{"formula": "Ni substituting for one Si atom in the top layer of Si/Ti-terminated TiSi(210)", "case": "axis convention b < c < a", "xc": "rev-vdW-DF2", "height of Ni relative to the top atomic plane of the clean surface [Å]": -0.17, "Ni displacement from the ideal lattice site [Å]": 0.17, "minimum Ni–Si interatomic distance [Å]": 2.32, "minimum Ni–Ti interatomic distance [Å]": 2.43, "Bader net atomic charge Q(Ni) [e]": -1.09, "maximal displacement magnitude among host atoms [Å]": 0.08}
{"formula": "Ni substituting for one Sc atom in the outermost atomic layer of Sc-terminated ScSi(010)", "case": "axes labelled so that c < a < b", "xc": "rev-vdW-DF2", "height of Ni relative to the top atomic plane of the clean surface [Å]": -0.65, "Ni displacement from the ideal lattice site [Å]": 0.65, "minimum Ni–Si interatomic distance [Å]": 2.42, "minimum Ni–Sc interatomic distance [Å]": 2.76, "Bader net atomic charge Q(Ni) [e]": -0.31, "maximal displacement magnitude among host atoms [Å]": 0.10}